DFT results

amorphous InGaZnO4 with 6.9 OH/nm², band of the wag of CH2 bonded to C and Zn (mixed with the rock of CH3 bonded to C; one mode per cell) at the reacting site after the step O-H* + ZnEt2 → O-ZnEt* + C2H6, 1.2 nm² cell; GGA-PBEsol (remark: not checked against measurements; one small patch, and a learned potential made the glass; the product may have lower forms); IR band intensity per simulation cell (electric field along the surface normal) 19 km/mol